## barium zinc titanium oxide BaZn2Ti2O7 (space group Imm2, orthorhombic)
r2SCAN meta-GGA results
ΔE(VB1–VB2): 0.50 eV

## Ca5Ge2P6 (space group Pbam, orthorhombic)
r2SCAN meta-GGA results
ΔE(VB1–VB2): 0.00 eV

## C16H12BrFO2S (space group P-1, triclinic)
r2SCAN+rVV10 results
ΔE(VB1–VB2): 0.15 eV

## Rb3Y(AsO4)2 (space group P-3m1, trigonal)
r2SCAN meta-GGA results
ΔE(VB1–VB2): 0.00 eV

## Na2Nb2SeS3 (space group P3m1, trigonal)
r2SCAN meta-GGA results
ΔE(VB1–VB2): 0.57 eV

## CaGeF6 (space group Fm-3m)
r2SCAN meta-GGA results
ΔE(VB1–VB2): 0.00 eV

## potassium cadmium tin bromide K2CdSnBr6 (space group R3, rhombohedral)
r2SCAN+rVV10 results
ΔE(VB1–VB2): 1.27 eV

## Y3SBr7 (space group P3m1)
r2SCAN+rVV10 results
ΔE(VB1–VB2): 0.14 eV

## FrSeO2F (space group P21/m, monoclinic)
r2SCAN meta-GGA results
ΔE(VB1–VB2): 0.02 eV

## bismuth magnesium gallium oxide BiMg2GaO6 (space group R3, rhombohedral)
r2SCAN meta-GGA results
ΔE(VB1–VB2): 0.01 eV

## cerium molybdenum oxide CeMo2O8 (space group P-3m1, trigonal)
r2SCAN+rVV10 results
ΔE(VB1–VB2): 0.00 eV

## Li2Pb2WO6 (space group P-3)
r2SCAN+rVV10 results
ΔE(VB1–VB2): 0.77 eV